First-principles data

rev-vdW-DF2 run on a 3-layer stack of WS2 in AbA BaB AbA stacking, sites lettered from the bottom, anions in capitals (remark: not checked against measurements) finished: a (fixed at the monolayer value) = 3.170 angstrom, interlayer binding energy per van der Waals gap = 22.77 meV/Å², out-of-plane potential difference (top minus bottom, in vacuum) = 0.0 mV, perpendicular 2D polarization P_⊥ (positive from bottom to top) = 0.000 pC/m